Relaxed structures from a DFT study of Ba on Hf's site in HfZrO4 (P21)

They can include metastable forms and reference structures, such as a clean host or a free molecule. Learned potentials proposed many of the starting structures, and made any amorphous part.

A periodic cell (BaHf15O64Zr16), relaxed in DD-RSH-CAM with forces of up to 0.31 eV/Å left:
96
Lattice="-0.0046 0 10.5321 10.0993 0 5.2652 -0.0023 10.1551 5.266" pbc="T T T"
O 2.289 0.898 2.132
Zr 1.142 2.562 2.516
Zr 3.866 0.009 2.862
O 2.834 3.333 3.397
O 0.154 1.272 3.866
O 5.217 1.279 3.855
O 0.183 6.309 3.851
O 0.131 3.804 4.091
O 7.878 0.77 4.527
O 2.87 5.787 4.566
O 2.873 0.753 4.677
Hf 3.86 2.541 5.115
Hf 1.12 0.051 5.415
Hf 1.17 5.075 5.441
O 2.177 3.268 5.991
O 7.231 3.279 5.989
O 2.301 8.029 6.117
O 4.856 1.221 6.47
O 4.872 6.306 6.462
O 9.794 1.394 6.586
O 4.862 3.77 6.704
O 7.195 0.735 7.17
O 7.232 5.811 7.175
O 2.045 0.772 7.301
O 2.106 5.661 7.257
Zr 6.268 2.527 7.656
Zr 1.139 2.634 7.722
Zr 1.172 7.607 7.718
Zr 6.218 7.607 7.74
Zr 8.954 0.016 7.992
Zr 3.827 5.049 8.064
Zr 8.898 5.081 8.068
O 7.875 3.306 8.603
O 7.81 8.389 8.625
O 2.824 3.3 8.701
O 2.811 8.388 8.718
O 0.153 6.364 9.138
O 5.192 6.355 9.094
O 5.224 1.248 9.233
O 5.233 3.851 9.347
O 0.182 8.914 9.332
O 5.222 8.88 9.321
O 3.829 0.93 9.359
O 0.154 3.852 9.351
O 7.806 0.793 9.763
O 2.837 5.835 9.839
O 7.889 5.865 9.805
Hf 3.892 7.581 10.329
Hf 8.861 2.533 10.354
Hf 8.941 7.643 10.368
Ba 1.519 0.092 10.455
Hf 3.938 2.752 10.478
Hf 1.145 5.095 10.713
Hf 6.261 5.112 10.71
Hf 6.259 10.138 10.669
O 2.189 3.296 11.272
O 7.218 3.311 11.256
O 7.292 8.387 11.261
O 2.393 8.578 11.462
O 4.849 1.31 11.729
O 9.868 1.287 11.67
O 4.884 6.333 11.729
O 9.911 6.337 11.725
O 4.968 8.786 11.839
O 4.882 3.844 11.994
O 9.878 3.825 11.953
O 9.905 8.838 11.978
O 7.2 0.755 12.428
O 7.253 5.832 12.441
O 2.185 5.873 12.439
Zr 3.663 9.819 12.908
Zr 6.232 2.545 13.026
Zr 1.08 7.615 13.01
Zr 6.285 7.605 13.016
Zr 8.884 0.001 13.284
Zr 8.914 5.095 13.34
Zr 3.827 5.09 13.363
O 7.857 3.348 13.903
O 7.92 8.366 13.889
O 2.752 8.369 14.011
O 10.069 1.422 14.203
O 5.229 6.324 14.365
O 0.035 8.804 14.415
O 5.22 8.866 14.505
O 5.209 3.807 14.616
O 7.873 5.859 15.079
Hf 8.921 2.52 15.621
Hf 3.921 7.552 15.633
Hf 8.91 7.642 15.602
Hf 6.23 5.065 15.954
Hf 6.21 10.108 15.991
O 7.235 8.367 16.517
O 9.911 6.397 17.003
O 9.926 8.904 17.138
O 9.936 3.888 17.228
O 4.85 8.892 17.214

A periodic cell (BaHf15O64Zr16, charge -2), relaxed in DD-RSH-CAM with forces of up to 0.23 eV/Å left:
96
Lattice="-0.0046 0 10.5321 10.0993 0 5.2652 -0.0023 10.1551 5.266" pbc="T T T"
O 2.328 0.933 2.104
Zr 1.175 2.565 2.489
Zr 3.886 0.034 2.832
O 2.864 3.329 3.388
O 5.242 1.303 3.845
O 0.188 6.291 3.842
O 0.227 1.269 3.863
O 0.168 3.801 4.089
O 7.879 0.749 4.553
O 2.881 5.781 4.551
O 2.917 0.744 4.651
Hf 3.876 2.553 5.103
Hf 1.19 0.004 5.418
Hf 1.188 5.075 5.439
O 2.191 3.26 5.967
O 7.269 3.311 5.967
O 2.228 7.93 6.077
O 4.861 6.337 6.449
O 4.886 1.287 6.474
O 9.758 1.41 6.629
O 4.885 3.812 6.693
O 2.161 0.732 7.233
O 7.214 0.696 7.171
O 7.23 5.824 7.18
O 2.101 5.638 7.264
Zr 6.275 2.545 7.714
Zr 1.181 2.558 7.716
Zr 1.162 7.568 7.745
Zr 6.186 7.632 7.719
Zr 8.946 0.017 8.044
Zr 3.923 0.053 8.049
Zr 3.848 5.074 8.063
Zr 8.919 5.08 8.056
O 2.869 3.309 8.622
O 7.936 3.278 8.604
O 2.82 8.407 8.647
O 7.757 8.389 8.64
O 5.448 1.316 9.099
O 0.13 6.345 9.121
O 5.194 6.381 9.098
O 5.243 3.866 9.328
O 0.167 8.896 9.332
O 5.19 8.907 9.343
O 0.176 3.829 9.355
O 3.204 0.904 9.693
O 7.96 0.727 9.824
O 7.884 5.831 9.797
O 2.833 5.866 9.816
Hf 8.934 2.523 10.367
Hf 3.924 2.606 10.362
Hf 3.849 7.636 10.361
Hf 8.89 7.586 10.364
Hf 6.228 0.031 10.663
Hf 1.169 5.094 10.708
Hf 6.23 5.106 10.708
Hf 6.235 10.141 10.698
O 2.23 3.333 11.25
O 7.263 3.318 11.236
O 7.216 8.346 11.237
O 2.188 8.37 11.277
O 4.928 1.323 11.722
O 9.952 1.27 11.666
O 9.89 6.284 11.715
O 4.865 6.362 11.714
O 4.872 8.881 11.946
O 9.914 3.786 11.965
O 4.917 3.85 11.979
O 9.806 8.746 12.04
O 7.236 0.783 12.413
O 7.238 5.839 12.441
O 2.182 5.843 12.453
Zr 6.237 2.562 12.995
Zr 1.137 7.64 12.988
Zr 6.23 7.636 12.994
Zr 3.843 5.079 13.33
Zr 8.906 5.072 13.329
O 7.876 3.334 13.89
O 2.794 8.426 13.948
O 7.865 8.366 13.909
O 10.062 1.391 14.186
O 5.209 6.36 14.352
O 5.227 3.827 14.606
O 5.222 8.915 14.567
O 7.874 5.852 15.078
Hf 8.92 2.518 15.622
Hf 3.874 7.583 15.601
Hf 8.895 7.648 15.61
Ba 1.29 10.134 15.846
Hf 6.232 5.074 15.962
O 7.228 8.391 16.521
O 9.907 6.391 16.995
O 9.962 3.89 17.226
O 4.836 8.92 17.197
O 9.896 8.911 17.151
Zr 8.866 10.134 18.535
O 10.071 8.731 19.657

A periodic cell (BaHf15O64Zr16, charge -1, net moment 1 μB), relaxed in DD-RSH-CAM with forces of up to 0.16 eV/Å left:
96
Lattice="-0.0046 0 10.5321 10.0993 0 5.2652 -0.0023 10.1551 5.266" pbc="T T T"
O 2.32 0.92 2.107
Zr 1.163 2.562 2.498
Zr 3.882 0.026 2.84
O 2.859 3.328 3.382
O 5.237 1.293 3.843
O 0.192 6.304 3.845
O 0.196 1.272 3.861
O 0.158 3.806 4.085
O 7.886 0.76 4.551
O 2.881 5.783 4.554
O 2.901 0.744 4.662
Hf 3.871 2.552 5.096
Hf 1.174 0.005 5.415
Hf 1.181 5.081 5.436
O 2.19 3.261 5.975
O 7.25 3.296 5.982
O 2.238 7.954 6.066
O 4.879 1.264 6.448
O 4.862 6.332 6.449
O 9.764 1.405 6.613
O 4.881 3.798 6.696
O 7.185 0.708 7.186
O 7.232 5.826 7.175
O 2.153 0.725 7.299
O 2.103 5.635 7.265
Zr 6.269 2.54 7.699
Zr 1.17 2.587 7.713
Zr 1.164 7.586 7.727
Zr 6.196 7.626 7.723
Zr 8.944 0.021 8.028
Zr 3.843 5.057 8.057
Zr 8.917 5.088 8.057
O 7.913 3.292 8.602
O 2.824 8.392 8.649
O 7.772 8.396 8.635
O 2.881 3.254 8.656
O 5.269 1.274 9.097
O 0.145 6.36 9.128
O 5.192 6.367 9.087
O 0.184 3.842 9.343
O 5.255 3.858 9.338
O 0.17 8.912 9.326
O 5.194 8.893 9.341
O 3.422 0.789 9.784
O 7.886 0.768 9.795
O 2.847 5.829 9.823
O 7.892 5.849 9.794
Hf 3.85 7.609 10.347
Hf 8.913 2.53 10.362
Hf 3.947 2.699 10.434
Hf 8.908 7.609 10.356
Ba 1.347 0.021 10.54
Hf 6.209 0.011 10.678
Hf 1.155 5.104 10.709
Hf 6.252 5.122 10.705
Hf 6.249 10.138 10.674
O 2.211 3.309 11.247
O 7.252 3.326 11.244
O 7.239 8.361 11.244
O 2.214 8.393 11.289
O 9.95 1.281 11.665
O 4.938 1.352 11.733
O 9.897 6.31 11.721
O 4.877 6.362 11.715
O 4.89 8.855 11.92
O 9.903 3.803 11.955
O 4.902 3.862 11.973
O 9.848 8.797 12.003
O 7.237 0.779 12.415
O 2.183 5.844 12.446
O 7.245 5.835 12.441
Zr 6.243 2.561 13.004
Zr 1.132 7.64 12.985
Zr 6.256 7.621 12.999
Zr 3.909 10.108 13.188
Zr 3.839 5.09 13.343
Zr 8.916 5.085 13.333
O 7.88 3.343 13.899
O 2.804 8.415 13.934
O 7.896 8.362 13.894
O 10.069 1.407 14.192
O 5.218 6.348 14.355
O -0.005 8.76 14.394
O 5.245 8.888 14.539
O 5.225 3.821 14.602
O 7.879 5.856 15.078
Hf 8.924 2.531 15.621
Hf 3.889 7.58 15.602
Hf 8.899 7.651 15.608
Hf 6.234 5.075 15.958
O 7.225 8.395 16.514
O 9.907 6.396 17
O 9.898 8.913 17.146
O 9.954 3.891 17.22
O 4.84 8.923 17.199
Zr 8.874 10.146 18.534

A periodic cell (BaHf15O64Zr16, charge +3, atomic moments summing to 0.9 μB), relaxed in r2SCAN with forces of up to 0.56 eV/Å left:
96
Lattice="-0.0046 0 10.5321 10.0993 0 5.2652 -0.0023 10.1551 5.266" pbc="T T T"
O 2.195 0.781 2.416
Zr 1.099 2.607 2.546
O 2.848 3.312 3.379
O 0.13 1.315 3.939
O 5.169 1.274 3.853
O 0.103 6.468 3.851
O 0.16 3.889 4.035
O 2.786 0.73 4.589
Hf 3.85 2.567 5.094
Hf 6.233 0.02 5.415
Hf 1.184 5.102 5.418
Hf 1.03 0.026 5.483
O 2.163 3.299 5.948
O 7.244 3.296 5.933
O 2.389 8.144 6.173
O 4.778 1.2 6.424
O 4.885 6.306 6.451
O 9.778 1.377 6.602
O 4.846 3.776 6.631
O 7.258 5.818 7.076
O 7.155 0.743 7.154
O 2.051 0.813 7.187
O 2.148 5.684 7.204
Zr 6.266 2.558 7.642
Zr 1.11 2.617 7.685
Zr 6.322 7.587 7.732
Zr 1.294 7.571 7.761
Zr 3.867 5.062 8.032
Zr 8.932 5.092 7.971
Zr 8.88 0.116 8.071
Zr 3.98 10.073 8.084
O 7.949 3.229 8.53
O 2.784 3.325 8.688
O 2.919 8.316 8.738
O 8.03 8.288 8.689
O 0.201 6.31 9.122
O 5.255 6.341 9.117
O 3.873 1.015 9.207
O 5.316 1.242 9.205
O 0.141 3.788 9.3
O 5.248 3.824 9.275
O 5.321 8.864 9.304
O 0.18 8.886 9.386
O 7.803 5.644 9.671
O 7.78 0.82 9.782
O 2.883 5.802 9.841
Hf 8.858 2.594 10.335
Hf 3.953 7.554 10.328
Hf 3.924 2.737 10.41
Ba 1.673 0.236 10.534
Hf 8.617 7.281 10.538
Hf 1.166 5.022 10.614
O 9.872 8.889 10.589
Hf 6.18 5.044 10.694
O 2.165 3.134 11.237
O 7.181 3.287 11.236
O 7.244 8.464 11.297
O 2.435 8.55 11.429
O 4.682 1.209 11.672
O 9.745 1.256 11.678
O 4.878 6.296 11.764
O 9.976 6.335 11.751
O 4.952 8.77 11.826
O 4.865 3.807 11.938
O 9.853 3.823 11.877
O 9.985 8.895 12.032
O 7.407 5.996 12.198
O 7.079 0.72 12.432
O 2.173 5.738 12.373
Zr 3.638 9.814 12.87
Zr 6.215 2.541 13.031
Zr 1.227 7.438 12.957
Zr 6.277 7.631 13.028
Zr 8.752 0.029 13.272
Zr 8.935 5.091 13.315
Zr 3.871 5.06 13.351
O 7.849 3.359 13.86
O 7.932 8.4 13.894
O 2.626 8.462 14.075
O 10.092 1.3 14.218
O 5.248 6.309 14.371
O 5.179 8.859 14.514
O 5.207 3.8 14.587
O 7.789 0.832 15.014
O 2.812 5.875 15.019
O 7.839 5.909 14.975
Hf 8.923 2.485 15.615
Hf 3.92 7.559 15.635
Hf 8.912 7.59 15.579
Hf 6.229 5.064 15.919
Hf 6.191 10.091 15.952
O 7.371 8.444 16.561
O 9.944 6.358 16.921
O 9.935 3.867 17.149
O 4.95 8.83 17.198
O 10.064 8.903 17.411
